Simulation summary

1. Ti6HfSiC4 in P-6m2: LDA calculated energy gap 0.00 eV
2. Li2TlPO4 in I-42m: r²SCAN atomic volume 12.5 Å^3/atom
3. aluminum chloride in R-3, at a pressure of 1.5 GPa: vdW-DF2 (remark: without LO-TO splitting) top zone-centre optical mode 412 1/cm
4. BaPbW2O6 in Fm-3m: r²SCAN atomic volume 13.0 Å^3/atom
5. Ag2CuAsSe4 in I-4: r²SCAN atomic volume 24.3 Å^3/atom
6. YCu4Ag in F-43m: WC E_form -0.25 eV/atom
7. YSc2Rh3Ni3In3 in Imm2: GGA-PBEsol mean density of states in a window of roughly ±0.4 eV centred on EF 0.645 states/eV per atom, Voigt–Reuss–Hill shear modulus 29.30 GPa, Hill Young's modulus EH 82.21 GPa, highest phonon frequency at q = 0 for the cell used in the calculation 243.7 1/cm, enthalpy of mixing ΔH_mix from the F-43m end members ScRhNiIn and YRhNiIn 3.573 meV per atom, VRH Poisson's ratio 0.403
8. CsRbTeF6 in P3: r²SCAN unit-cell parameter a 6.657 Å, lattice parameter c 4.404 Å, ρ_calc 4.519 g/cm^3, average distance from each atom to its closest neighbor 2.246 Å, distance from tellurium to the closest atom in its first coordination shell 1.974 Å, longest Te–X distance (X = first-shell neighbor) 2.158 Å
9. La3ZnIn2 in P4/mmm, +2.25% isotropic strain within the (001) plane: GGA-PBEsol (remark: without LO-TO splitting) top zone-centre optical mode 116 1/cm
10. SnZn3Se3Te in P3m1: r²SCAN+rVV10 mh* (harmonic average over directions) 0.262 mₑ
11. Cu2Ga2SeS3 in C2: HSEsol electron band mass 0.17 mₑ
12. VMoN in P31m, using the TiMoN cell parameters: HSE mean density of states in a window of roughly ±0.2 eV centred on EF 0.557 states/eV per atom